Simulation summary

gallium nitride, interstitial iron, charge +2, spin 2, about Cs symmetry, nucleus: Ga with 4 N at 1.93 to 1.98 Å, 4.06 Å from the atom with the most spin, mean of 2 alike; DD-PBE0 on HSE06 geometries (remark: the isotropic part lacks core polarization); isotropic hf interaction constant a of ⁶⁹Ga 22.1 MHz; anisotropic part (A∥ − a_iso)/2 of the ⁶⁹Ga hyperfine interaction 1.72 MHz